First-principles data

With r²SCAN+U, we obtain for CrFeLa₂O₆ (P2₁/c) a magnetic moment of 0.20 μB/atom.